LuNi3Si2 in No. 191, (0001) in-plane biaxial strain of +0.5% by MGGAC -> density of states within about 0.2 eV of the Fermi level 0.608 states/eV per atom